Calculated properties

r2SCAN, against HSE06's band edges run on KCuU2V2O12 (space group Pc), N replacing O (N_O) finished: depth of the defect's deepest level from the nearer band edge = 0.64 eV, dopant acceptor level above the VBM = 0.64 eV